Formula  System  Method  Remark  Result
clean Cu(111)  inhibitor layer of butanethiol (bound by BuSH → C4H9S* + ½ H2), 1.48 nm² cell  optB88-vdW//r2SCAN+rVV10  r2SCAN+rVV10 missed its lab check on layers' densities and losses  reaction energy per added molecule (from 0 to 0.7 per nm²) -1.23 eV; reaction energy per added molecule (from 0.7 to 1.3 per nm²) -1.37 eV; reaction energy per added molecule (from 1.3 to 2 per nm²) -1.50 eV; reaction energy per added molecule (from 2 to 2.7 per nm²) -1.45 eV; reaction energy per added molecule (from 2.7 to 3.4 per nm²) -1.45 eV; reaction energy per added molecule (from 3.4 to 4 per nm²) -1.62 eV
bare anatase TiO2(101) slab  ordered monolayer of the alcohol C4H10O (R-OH → RO* + H*, R = butyl, H* on a surface anion)  BEEF-vdW on rev-vdW-DF2 geometries  not checked against measurements; a small difference, which magnifies errors; at one density or more, protons moved, so the layer isn't quite the equation's product  reaction energy per added molecule (on going from 2.58 to 3.45 per nm², negative if favourable) -1.0 eV; reaction energy per added molecule (on going from 3.45 to 5.17 per nm², negative if favourable) -0.6 eV
amorphous HfO2 with 6.7 OH per 100 Å² of surface  inhibitor layer of 1-hexyne (bound by BuCCH + OH* → C6H9* + H2O), 1.19 nm² cell  ωB97M-V//r2SCAN+rVV10  r2SCAN+rVV10 missed its lab check on layers' densities and losses; one patch of a glass that a learned potential made  reaction energy per added molecule (from 0 to 0.8 per nm²) 0.27 eV; reaction energy per added molecule (from 0.8 to 1.7 per nm²) 0.58 eV; reaction energy per added molecule (from 1.7 to 2.5 per nm²) 0.59 eV; reaction energy per added molecule (from 2.5 to 3.3 per nm²) 0.69 eV; reaction energy per added molecule (from 3.3 to 4.2 per nm²) 0.94 eV
bare Ru(0001)  ordered monolayer of the thiol C8H18S (R-SH → RS* + ½ H2, R = octyl)  r2SCAN+rVV10 on rev-vdW-DF2 geometries  not checked against measurements; a small difference, which magnifies errors  reaction energy per added molecule (on going from 3.97 to 4.54 per nm², negative if favourable) -2.7 eV; reaction energy per added molecule (on going from 4.54 to 5.29 per nm², negative if favourable) -2.7 eV
hydroxylated α-Al2O3(0001), with 15.3 bridging OH per nm²  ordered monolayer of the aminosilane C22H49NSi (O-H* + R-SiMe2(NMe2) → O-SiMe2R* + HNMe2, R = octadecyl)  optB88-vdW on rev-vdW-DF2 geometries  not checked against measurements; a small difference, which magnifies errors  reaction energy per added molecule (on going from 2.04 to 2.56 per nm², negative if favourable) -2.6 eV; reaction energy per added molecule (on going from 2.56 to 3.41 per nm², negative if favourable) 1.2 eV
clean Mo(110)  inhibitor layer of pivalic acid (bound by tBuCOOH → C5H9O* + O* + ½ H2), 1.54 nm² cell  r2SCAN+rVV10  this method missed its lab check on layers' densities and losses; the first product reacted further  reaction energy per added molecule (from 0 to 0.7 per nm²) -4.25 eV; reaction energy per added molecule (from 0.7 to 1.3 per nm²) -4.45 eV; reaction energy per added molecule (from 1.3 to 2 per nm²) -4.11 eV; reaction energy per added molecule (from 2 to 2.6 per nm²) -3.54 eV; reaction energy per added molecule (from 2.6 to 3.3 per nm²) -1.89 eV
methylated a-SiO2 slab modeling SiOCH, bearing 2.8 Si-CH3 groups and 1.4 OH groups per nm²  inhibitor layer of 1,2,4-triazole (bound by triazole + OH* → C2H2N3* + H2O), 1.45 nm² cell  optB88-vdW//r2SCAN+rVV10  r2SCAN+rVV10 missed its lab check on layers' densities and losses; another form might fill its gaps; one patch of a glass that a learned potential made; the slab may have a lower form; this layer may not form  reaction energy per added molecule (from 0 to 0.7 per nm²) 0.26 eV; reaction energy per added molecule (from 0.7 to 1.4 per nm²) 1.51 eV
clean W(110)  inhibitor layer of phenylphosphonic acid (bound by PhPO3H2 → PC6H6O3* + ½ H2), 1.48 nm² cell  r2SCAN+rVV10  this method missed its lab check on layers' densities and losses  reaction energy per added molecule (from 0 to 0.7 per nm²) -5.32 eV; reaction energy per added molecule (from 0.7 to 1.3 per nm²) -5.49 eV; reaction energy per added molecule (from 1.3 to 2 per nm²) -4.97 eV; reaction energy per added molecule (from 2 to 2.7 per nm²) -1.76 eV
pristine (100) face of TiN  ordered monolayer of the phosphonic acid C8H19O3P (R-PO(OH)2 → RPO3H* + ½ H2, R = octyl)  BEEF-vdW on rev-vdW-DF2 geometries  not checked against measurements; a small difference, which magnifies errors  reaction energy per added molecule (on going from 3.20 to 3.74 per nm², negative if favourable) -2.9 eV; reaction energy per added molecule (on going from 3.74 to 4.48 per nm², negative if favourable) -3.2 eV
amorphous Si3N4 with 4.3 NH2 and 4.3 NH per 100 Å² of surface  inhibitor layer of butanal (bound by butanal → C4H8O*, opening a bond of the surface), 1.16 nm² cell  rev-vdW-DF2//r2SCAN+rVV10  r2SCAN+rVV10 missed its lab check on layers' densities and losses; one more molecule would fit; one patch of a glass that a learned potential made; the slab has a lower form; this layer may not form  reaction energy per added molecule (from 0 to 0.9 per nm²) -1.47 eV; reaction energy per added molecule (from 0.9 to 1.7 per nm²) -0.89 eV
clean monoclinic ZrO2(-111)  ordered monolayer of the carboxylic acid C13H26O2 (R-COOH → RCOO* + H*, R = dodecyl, H* on a surface anion)  rev-vdW-DF2  not checked against measurements; a small difference, which magnifies errors  reaction energy per added molecule (on going from 2.25 to 4.51 per nm², negative if favourable) -2.5 eV